First-principles data

Formula; Symmetry; System; Functional; Result
W4Cu2Ga7Al2Ge; P-42m; -; DFT-r2SCAN; magnetic moment 0.00 μB/atom
Mg2TiB6; P6/mmm, No. 191; (0001) face; DFT-r2SCAN; surface energy 1.83 J/m2
K2Cu3Se3; C2/m; -; r2SCAN+rVV10; magnetic moment 0.00 μB/atom
As4Te3S3; P1; -; HISS; "computed band gap by HISS 1.27 eV; computed excess of the least direct gap over the band gap by HISS 0.32 eV"